Q: What does r2SCAN give for ZnCoTa4 in P4/mcc, #124?
A: The absorption cross section per unit volume of a small sphere in water from 400 to 700 nm is 13 μm²/μm³ and the absorption cross section per unit volume of a small sphere in water from 700 to 1350 nm is 4.4 μm²/μm³.

Q: What does r2SCAN+rVV10 give for NdKSiSe4 in P2_1, #4?
A: The me* along b is 0.69 m_e, the me* at 2° from a is 0.99 m_e and the electron effective mass along a direction 2° from the reciprocal axis c* is 9.4 m_e.